Computed values

Zn2SnGeO6 (R3) / HSE06@PBE / computed band gap: 3.98 eV
InGaAlP3 (P3m1), -0.75% uniaxial strain along [1-100] / PBE / volume: 22.5 Å³ per atom
Al1 Eu2 O6 Ta1 (#225) / PBE+U / largest spin moment on one atom: 6.730 μB
Mo2 Re2 Se1 Te7 (#6) / r2SCAN+SOC / density of states within about 0.4 eV of the Fermi level: 0.417 states/eV per atom
HfTi2N3 (I4/mmm) / WC / density of states within about 0.2 eV of the Fermi level: 0.362 states/eV per atom
In2GaTe3 (Immm) / r²SCAN / volume: 28.7 Å³ per atom
Cs3 Mn1 O3 (#14) / PBE+U / net magnetic moment: 0.00 μB per atom
C1 N2 Ti3 (#71), +1.2% (010) biaxial strain / r²SCAN / computed band gap: 0.00 eV
Ge3 N8 Si3 (#6), ε_[100] = +1%, uniaxial / PBE / energy relative to the unstrained cell: 0.877 meV/atom / uniaxial stress, positive in tension: 2.527 GPa
Nb1 Si8 W3 (#65), ε_[010] = +2%, uniaxial / MACE-MPA-0 (machine-learned potential) / energy relative to the unstrained cell: 9.393 meV/atom / uniaxial stress, positive in tension: 10.81 GPa
Ag1 Ru3 (#65) / PBEsol / formation energy: 0.53 eV per atom
TaNbW2 (P2/m), +2% biaxial strain in the (001) plane / PBEsol / density of states within about 0.2 eV of the Fermi level: 0.698 states/eV per atom / energy relative to the unstrained cell: 14.02 meV/atom / mean in-plane stress, positive in tension: 7.014 GPa
Fe1 N1 Na1 (#186), (10-10)-plane biaxial strain: +1%, cell clamped out of plane / GW (G0W0@LDA) / computed smallest direct gap: 0.703 eV
rock-salt ZrN (#225), ε_[001] = +1%, uniaxial / PBEsol / density: 7.363 g/cm³ / mean distance to the nearest neighbour: 2.272 Å / shortest distance from Zr to its first shell of neighbours: 2.272 Å / longest distance from Zr to its first shell of neighbours: 2.299 Å / mean transverse strain: -0.163 % [experiment: unstrained ZrN (B1, Fm-3m): density = 7.3 g/cm³ (X-ray)]
O6 Pb1 Sb2 (#146) / r2SCAN+rVV10 / elastic constant C33: 184.5 GPa / elastic constant C44: 50.37 GPa / Poisson's ratio (Hill average): 0.230 / longitudinal speed of sound in a polycrystal: 3.976 km/s / transverse speed of sound in a polycrystal: 2.356 km/s / elastic Debye temperature: 319.1 K
WV3O8 (C2/m) / PBEsol / volume: 10.1 Å³ per atom
Hf1 O8 Zr3 (#121) / rev-vdW-DF2 / computed smallest direct gap: 4.228 eV
Cd4 S3 Te5 Zn4 (#156) / Stillinger-Weber (force field) / shear modulus (Hill average): 24.49 GPa / Young's modulus (Hill average): 64.66 GPa / elastic constant C11: 91.82 GPa / elastic constant C12: 44.47 GPa / elastic constant C13: 41.13 GPa / elastic constant C33: 102.2 GPa
Sr2LaRuO6 (R-3) / RPBE (remark: not the ground state) / mean electron effective mass: 0.81 electron masses
Mg1 N2 Sn1 (#156), +1.6% (11-20) biaxial strain / MACE-MPA-0 (machine-learned potential) / volume: 14.8 Å³ per atom
Br1 Cs2 I1 (#123) / MACE-MPA-0 (machine-learned potential) / shear modulus (Hill average): 5.39 GPa / Young's modulus (Hill average): 13.90 GPa / elastic constant C11: 22.58 GPa / elastic constant C12: 4.65 GPa / elastic constant C13: 5.10 GPa / elastic constant C33: 24.31 GPa
Na4In2SbAs (P4/mmm) / revPBE / volume: 27.0 Å³ per atom
C1 Te1 Ti1 Zn1 (#160) / SevenNet-l3i5 (machine-learned potential) / elastic constant C44: 11.31 GPa
antifluorite Be2C, +1.6% (110) biaxial strain / PBEsol (remark: without LO-TO splitting) / highest zone-center phonon frequency: 700 cm⁻¹